According to r²SCAN, H-decorated O vacancy near the interface of amorphous HfO<sub>2</sub> on amorphous InGa<sub>3</sub>Zn<sub>2</sub>O<sub>8</sub> (0.7 angstroms inside the InGa<sub>3</sub>Zn<sub>2</sub>O<sub>8</sub> (amorphous) from interface 2) (remark: one site in one model; shallow levels aren't counted; the passivant doesn't stay bonded at the defect; a nearby site is lower; a lower state of another sort isn't counted; includes a wider rearrangement of the stack; its depth differs with its charge) has a stable charge across the gap of amorphous InGa3Zn2O8 of 3 e. At the r²SCAN level, Al_Ga defect near the interface between amorphous Al<sub>2</sub>O<sub>3</sub> and the amorphous InGa<sub>3</sub>Zn<sub>2</sub>O<sub>8</sub> beneath it (site in the amorphous InGa<sub>3</sub>Zn<sub>2</sub>O<sub>8</sub> film, 0.3 Å off interface 1, CN = 4 (O)) (remark: one site in one model; shallow levels aren't counted) shows a stable charge across the gap of amorphous InGa3Zn2O8 of 0.00 e.